When Sn4Co [Fdd2] is calculated with r²SCAN, the E_form is 0.2 eV/atom.